First-principles data

At the HSE06 on r2SCAN geometries level, an O atom (neighbours Ga at 1.83 Å (which has 3 O), Zn at 1.95 Å (4 O), Zn at 1.99 Å (4 O); 2.48 Å from the defect) at an O vacancy holding one H (charge 0; as H on metal; the missing O was bonded to 1 Ga and 2 Zn; nearest metals Zn at 1.8 Å, Zn at 2.1 Å, Zn at 2.7 Å, Ga at 2.7 Å and Zn at 2.8 Å) in gallium zinc oxide (amorphous, 1 Ga per 5 Zn) (remark: a learned potential made the glass; this form is never the stable one in HSE06) shows a Ns↑ − Ns↓ in the atom's PAW sphere of 0.010 electrons and an α minus β p-electron population in the atom's PAW sphere of 0.112 electrons. According to r2SCAN + harmonic transition-state theory, interstitial N (N_i) diffusion in Ta2C (tantalum hemicarbide) in P-3m1 (direction of maximum diffusivity, lying in (001), in 1 bar NH3 + 1 bar H2, extrapolated from the dilute limit ignoring compound formation) (remark: not checked against measurements; one saddle of the network is mostly a move of host atoms, with an assumed prefactor; beyond the dilute limit, so only a formal value) has a log₁₀[Φ/(atoms m⁻¹ s⁻¹)] at 100 °C of -3.9, a log₁₀[Φ/(atoms m⁻¹ s⁻¹)] at 400 °C of 8.3 and a log₁₀[Φ/(atoms m⁻¹ s⁻¹)] at 800 °C of 14.1. At the r2SCAN meta-GGA level, an O atom (bonded to 1 In and 2 Ga; 2.84 Å from the defect) at interstitial H (charge -1; as H on metal; nearest metals Ga at 1.5 Å, Ga at 2.6 Å, Ga at 2.7 Å, In at 2.8 Å and Ga at 3.1 Å) in indium gallium oxide (amorphous, 1 In per 5 Ga) (remark: not checked against measurements; a learned potential made the glass; usually not the lowest form at this charge; includes a lasting rearrangement of the glass; without the cell's charged background, about 0.2 eV higher per unit of positive charge; with the core hole its sign may differ) shows an O 1s binding energy shift in the initial-state approximation, relative to the O mean in the pristine film of -0.22 eV and an initial-state oxygen 1s core-electron binding energy minus that of the same atom without the defect of 0.24 eV. According to r2SCAN-D4/SMD//B3LYP-D4, the breaking of the Zr-O bond in a cluster model of ZrO2, Zr(OH)F2-OZr(OH)3, by aqueous H2O2 along a pathway that preserves the latter's O-O bond (3 additional explicit water molecules, 1 M etchant, pathway in which the metal first binds the incoming group) (remark: this method missed its lab check; the change with temperature is unreliable; the metal has fewer neighbors than in many solids, so may react far more easily than its film; the metal may hold too few waters; ωB97M-V's barriers on metals are below measured ones; forms with a further bridge, which can be much lower, were left out) has a log10 of the reaction rate per bond in 1/s from the Eyring equation at 80 °C with 1 M etchant of 4.2.